Computed values

MgScTi4Ni6 (I4/mmm), uniaxial [110] strain of -1.6% by PBEsol → DOS near EF (about ±0.4 eV) 1.044 states/eV per atom, strain energy Es 1.022 meV/atom, tension-positive uniaxial stress -1.408 GPa
Ta3VNi2 (Fmm2) by r2SCAN → formation energy per atom -0.17 eV per atom
MgMoN2 (R-3m) by r²SCAN+D3(BJ) → calculated electronic band gap 0.00 eV
V3Ta5 (P4/mmm), +2% biaxial strain in the (001) plane, other dimensions held by r2SCAN → mean nearest-neighbor separation 2.771 Å, smallest first-neighbour distance of vanadium 2.763 Å, longest V–neighbour distance in the first coordination sphere 2.787 Å
C10H6Te2 (P-1), -2.4% (001) biaxial strain by r²SCAN+D3(BJ) → effective mass of electrons 1.52 m0
ordered Hf2Mo0.5W0.5Pb (P4/mmm) by PBEsol → DOS near EF (about ±0.2 eV) 0.521 states/eV per atom
Co3CuNi4 (P4/mmm) by SevenNet-0 (machine-learned potential) → atomic volume 11.2 Å^3/atom
LaMnO3 (lanthanum manganite) (P4/mbm) by HSE06 → calculated electronic band gap 0.00 eV [experiment: LaMnO3 (perovskite, Pnma): band gap 1.1 eV]